Simulation summary

Sn₅GeSe₆ in C2/m by r²SCAN+rVV10 -> reflectance (450 nm) 67 %, reflectance (550 nm) 66 %, reflectance (633 nm) 62 %, reflectance (650 nm) 61 %